At the r2SCAN+rVV10 level, the etch step XeF2(g) → F (on 1 Si) + XeF (on 1 Ge) (XeF2 breaking its Xe-F bond) on bare Si0.5Ge0.5(100) in the p(2×2) buckled-dimer reconstruction (simulation cell of 1.22 nm²) (remark: one random arrangement of the alloy) shows a change in zero-point energy from the separated reactants to the product of 0.04 eV.